Computed values

GGA-PBEsol run on Li2Pt2B (P4/mbm) finished: total magnetic moment per atom = 0.00 μB per atom